When an α-In2Se3-type monolayer of In2Se3 (relaxed from a polar start, fourfold metal below and sixfold above) is calculated with r2SCAN+rVV10 (remark: not checked against measurements; another form is lower than the polar one), the calculated electronic band gap is 1.2 eV.
When C on Ga's site in zinc-blende GaAs [F-43m] (charge -1) is calculated with GGA-PBEsol (remark: from a small supercell, whose images affect the defect strongly), the C-As bond length (4 nearest As atoms) is 2.14 Å.
We ran r2SCAN ΔSCF on HSE06 geometries on an O atom (bonded to 2 Al at 1.82 to 1.90 Å and 1 Ga at 1.90 Å; 1.0 Å into the amorphous Al2O3 from the interface at the Ga face (0001) of GaN) in a stack of Al2O3 on GaN(0001) (remark: atoms' shifts narrowly missed their lab check; one small model of the interface; the glass has partly ordered) and found that its O 1s core-level shift with respect to the mean binding energy in the a-Al2O3 interior is -0.52 eV.
We ran transition-state theory on r2SCAN+rVV10 on the reaction C4H10O3P* + H2O → BuPO3H2 + OH* at a full inhibitor layer of butylphosphonic acid (bound by BuPO3H2 + OH* → PC4H10O3* + H2O; 3.4 per nm²) on amorphous SiO2 with 4.1 OH per nm² (1.45 nm² cell, gas at 10 Pa) (remark: this method missed its lab check on layers' densities and losses; one patch of a glass that a learned potential made; the loss may only thin the layer; the saddle covers only part of the step; the slab has a lower form; the top comes before the co-reactant splits) and found that its log10 of net reaction events per site per second at 150 °C, disregarding competing reactions is -5.6, its log10 of net reaction events per site per second at 250 °C, disregarding competing reactions is -4.3, its log10 of net reaction events per site per second at 350 °C, disregarding competing reactions is -3.5 and its log10 of net reaction events per site per second at 450 °C, disregarding competing reactions is -2.8.
We ran DFT-LDA on perovskite-type CaTiO3 ((110) film at +2% biaxial strain, space group Pna21, pseudocubic axes a ≤ b) (remark: not checked against measurements; the cell is polar, so this may be a frozen ferroelectric's response) and found that its point-charge polarization with formal ionic charges is 11.6 μC/cm2.
We ran LAK on r2SCAN geometries on a Ga atom (bonded to 4 O; 3.86 Å from the defect) at interstitial H (charge -1; as H on metal; nearest metals Ga at 1.6 Å, Zn at 2.0 Å, In at 2.7 Å, Zn at 3.0 Å and Zn at 3.3 Å) in amorphous 4:2:3 indium-gallium-zinc oxide (remark: such values missed their lab check; a learned potential made the glass; usually not the lowest form at this charge) and found that its ⁷¹Ga quadrupole coupling C_Q (eQV_zz/h) is 9.9 MHz.
When the reaction Si-O + HF → Si-F + H-O of one molecule with one Si-O bond in fluorinated silicate glass (SiOF) containing 7 at.% F (Si36F8O68 cell) (one typical bond, r = 1.63 Å, θ(Si–O–Si) = 130°, nearest neighbors of attacked Si: 4 O, of leaving O: 2 Si) is calculated with r2SCAN+rVV10 (remark: not checked against measurements; the glass is a bond-switching model), the ΔE(free molecule + empty glass → pre-reaction complex) is 0.00 eV.
We ran PBEsol on HSE06 geometries on a Si vacancy (charge -1; spin moment 1 μB; 1.0 Å into the Si from the interface; nearest its centre are O at 1.5 Å, Si at 2.1 Å and Si at 2.2 Å) in a stack of SiO2 layer on the (110) surface of silicon (remark: atoms' shifts narrowly missed their lab check; one small model of the interface) and found that its defect-induced initial-state O 1s core-level shift for one atom 1.5 Å from the defect center is -0.15 eV, its defect-induced initial-state Si 2p core-level shift for one atom 2.1 Å from the defect center is -0.65 eV, its defect-induced initial-state Si 2p core-level shift for one atom 2.2 Å from the defect center is -0.38 eV, its defect-induced initial-state Si 2p core-level shift for one atom 2.4 Å from the defect center is 0.42 eV, its defect-induced initial-state Si 2p core-level shift for one atom 2.9 Å from the defect center is -0.12 eV and its defect-induced initial-state O 1s core-level shift for one atom 3.3 Å from the defect center is -0.30 eV.
When C in an interstitial position adjacent to Ge on a lattice site in Si (charge -1, Cs symmetry, local vibrational mode: the highest of 2) is calculated with PBEsol at r2SCAN's lattice, the harmonic vibrational frequency (64-site supercell, single k-point) is 1000 1/cm.
When an O atom (bonded to 3 In; 2.69 Å from the defect) at interstitial H (charge -1; as H on metal; nearest metals In at 1.9 Å, In at 1.9 Å, In at 2.7 Å, In at 2.7 Å and In at 3.4 Å) in amorphous form of In2O3 is calculated with r²SCAN (remark: such values missed their lab check; a learned potential made the glass; usually not the lowest form at this charge; includes a lasting rearrangement of the glass), the ¹⁷O quadrupolar coupling constant C_Q is 5.20 MHz and the quadrupolar asymmetry is 0.54.
When monoclinic (P21/c) HfO2 with Ce on 6.25% of the cation sites (clamped to the polar phase's (111) plane at -1% biaxial strain, in its own lowest orientation, one quasi-random Hf30Ce2O64 cell) is calculated with GGA-PBEsol (remark: not checked against measurements; the monoclinic phase is strongly distorted), the ⟨ε^S⟩, static relative permittivity is 25.9, the strain-clamped static permittivity along the film normal, long axis at ~55° and twofold axis at ~55° to the normal, normal within its acute angle is 23.8, the mean optical dielectric constant is 5.11, the lowest principal low-frequency permittivity at constant strain, electronic plus ionic is 17.0, the intermediate principal value of the clamped static dielectric tensor is 23.7 and the largest principal static dielectric constant at fixed strain is 37.1.
When an O atom (bonded to 1 In, 1 Ga and 1 Zn at 1.79 to 2.09 Å) in amorphous form of InGaZnO4 (undefected host, quenched structure no. 1) is calculated with HSE06 on r2SCAN geometries (remark: such values missed their lab check; a learned potential made the glass), the ¹⁷O quadrupolar coupling constant C_Q is 5.15 MHz.
When a Ga atom (bonded to 4 O; 3.88 Å from the defect) at interstitial H (charge -1; as a hydroxyl; nearest metals Zn at 2.2 Å, Ga at 2.5 Å, Ga at 2.7 Å, In at 2.8 Å and Ga at 3.0 Å) in amorphous 1:3:2 indium-gallium-zinc oxide is calculated with r²SCAN (remark: not checked against measurements; a learned potential made the glass; it may ionize in a larger cell; metals trap two of the electrons, and in HSE06 such forms are almost never as stable as charge +1; includes a lasting rearrangement of the glass; without the cell's charged background, about 0.2 eV higher per unit of positive charge; with the core hole its sign may differ), the ΔEB(Ga 1s, initial state) with respect to the pristine-film Ga average is -0.17 eV and the initial-state contribution to the Ga 1s binding energy shift, referenced to the same atom with no defect present is 0.08 eV.
We ran ωB97M-V/SMD//B3LYP-D4 on the H3PO4-assisted attack of water on Si(OH)3-OGa(OH)2(H2O) (a cluster representing gallium silicate) that breaks the Si–O bond in aqueous solution (explicit solvation by 3 further H2O, 1 mol dm⁻³ etchant, by an associative mechanism) (remark: this method missed its lab check; in ωB97M-V/SMD it lies below a neighboring minimum, so is no barrier from that side; includes the metal's uptake of water; the metal may hold too few waters; forms with a further bridge, which can be much lower, were left out) and found that its Gibbs free energy of the first transition state (Si-O bond formation) relative to the separated reactants at 25 °C is 44.0 kJ mol⁻¹.
When the gas-phase dissociative ionization e⁻ + GeHMe3 → GeHMe2 + CH3⁺ + 2 e⁻ is calculated with CCSD(T)//ωB97X-D3(BJ) (remark: not checked against measurements), the reaction threshold energy from thermochemistry at 0 K is 13.24 eV.
We ran PBEsol ΔSCF on r2SCAN+rVV10 geometries on a surface Ru atom (bonded to 9 Ru, and to S of the adsorbate; level with the adsorbate-free surface's top heavy atom; one of 2 alike) beside intact adsorbed HexSH on clean Ru(0001) (at a coverage of 0.99/nm²) (remark: its lab check passed, but had no case like this; at best metastable, as a reacted form is lower) and found that its Ru 3d5/2 binding energy (referenced to the Fermi level, calibrated to one measured line) is 279.77 eV and its ΔEB(Ru 3d5/2) relative to the substrate line is -0.22 eV.
When an isolated pair of neutral Co and Cd atoms (lowest electronic state found, classical scattering by the repulsive part of the potential, by centre-of-mass energy) is calculated with scalar-relativistic CCSD(T) (remark: not checked against measurements; less sure, as one determinant describes the pair poorly), the momentum transfer cross-section σmt at a collision energy of 100 eV is 4.33 Å² and the momentum transfer cross-section σmt at a collision energy of 300 eV is 2.66 Å².
We ran DD-PBE0 on HSE06 geometries on a vacancy on the C sublattice adjacent to a Mg-on-Si substitution in 4H-SiC [P63mc, no. 186] (4H polytype, charge -1, spin 1/2, on the hexagonal site of C and the quasi-cubic site of Si, about Cs symmetry, nucleus: Si with 3 C at 1.88 Å, with the most spin) and found that its spin density integrated over the atom's Voronoi cell is 0.376 electrons.
When the gas-phase dissociative ionization e⁻ + n-C3F7OCF=CF2 → n-C3F7 + CF2CFO⁺ + 2 e⁻ (parent molecule: perfluoro(propyl vinyl ether)) is calculated with B2GP-PLYP-D3(BJ)//ωB97X-D3(BJ) (remark: this method's mean absolute error is over its lab check's limit), the reaction threshold energy from thermochemistry at 0 K is 11.59 eV.
When the reaction [C4H11O3P]* + Ru(tmm)(CO)3 → [C4H11O3P]Ru(tmm)(CO)2* + CO (Ru(tmm)(CO)3 = tricarbonyl(trimethylenemethane)ruthenium) at a full inhibitor layer of butylphosphonic acid (bound by BuPO3H2 + OH* → PC4H10O3* + H2O; 3.3 per nm²) on amorphous HfO2 with 6.7 OH per nm² (1.19 nm² cell, gas at 10 Pa) is calculated with transition-state theory on rev-vdW-DF2//r2SCAN+rVV10 (remark: not checked against measurements; one patch of a glass that a learned potential made; with estimated vibrations), the log10 of net reaction events per site per second at 150 °C, disregarding competing reactions is -23.4, the log10 of net reaction events per site per second at 250 °C, disregarding competing reactions is -19.0 and the log10 of net reaction events per site per second at 350 °C, disregarding competing reactions is -16.0.
We ran r²SCAN on Al_Mo–V_Mo defect complex in monoclinic Al8Mo3 [C2/m, no. 12] (β = 101°) (remark: not checked against measurements; a lower path may exist; uses lower magnetic states in which it wasn't relaxed; the path runs obliquely to this direction; an unusually large prefactor, for which the harmonic approximation is untested) and found that its effective attempt frequency from the Vineyard formula, c direction is 13000 THz.
When an N atom (bonded to 2 C and Hf, and to Zr of the surface; one of 2 alike) of intact adsorbed Hf(NMe2)4 on clean monoclinic ZrO2(-111) slab (at a coverage of 0.75/nm²) is calculated with r2SCAN ΔSCF on r2SCAN+rVV10 geometries (remark: not checked against measurements), the N 1s core-electron binding energy shift (ΔCEBE) relative to N coordinated by 2 C and one Hf in the free TDMAH molecule is -0.31 eV, the ΔBE_initial(N 1s) relative to N bound to 2 C and Hf in gas-phase TDMAHf is 0.79 eV and the N 1s final-state shift referenced to N bonded to 2 C and Hf in gaseous TDMAHf is -1.10 eV.
When gaseous (CH3)2CHNC(N(CH3)2)NC(CH3)2 is calculated with ωB97M-V//ωB97X-D3(BJ) (remark: not checked against measurements), the adiabatic IE is 7.21 eV.
When SiH(NMe2)3 adsorbed on hydroxylated wurtzite ZnO(10-10), with 3.0 terminal OH, 3.0 bridging OH and 3.0 H2O per nm² (0.75 intact molecules per nm²) is calculated with r2SCAN+rVV10, the adsorbate net charge from Bader analysis is 0.05 e and the adsorption-induced vacuum level shift is -0.14 eV.